{"formula": "HfZr3O8", "sg": "Pmm2", "case": "+3% uniaxial strain parallel to [001]", "xc": "r2SCAN", "mean electron effective mass [m_e]": 0.94}
{"formula": "ZnCdTe2", "sg": "Cm", "case": "ε_biax = +1.5% in the (001) plane", "xc": "optB88-vdW", "mean electron effective mass [m_e]": 0.07}
{"formula": "SnSiO4", "sg": "C2", "case": "+1.6% uniaxial strain parallel to [010]", "xc": "LDA", "mean electron effective mass [m_e]": 0.72}
{"formula": "alpha-magnesium sulphate", "xc": "PBEsol", "mean electron effective mass [m_e]": 0.50}
{"formula": "ZrHf3Se8", "sg": "C2/m", "case": "ε_biax = -2% in the (100) plane", "xc": "r²SCAN+rVV10", "remark": "doubtful", "mean electron effective mass [m_e]": 0.40}
{"formula": "K2FCl", "sg": "P4/mmm", "xc": "LDA", "mean electron effective mass [m_e]": 0.48}
{"formula": "Sc2AsPO8", "sg": "I-4m2", "case": "ε_biax = +1.5% in the (001) plane", "xc": "PBEsol", "remark": "doubtful", "mean electron effective mass [m_e]": 0.90}
{"formula": "AlNaTe2", "sg": "I4/mcm", "case": "ε_biax = -1.5% in the (001) plane", "xc": "PBE", "mean electron effective mass [m_e]": 0.28}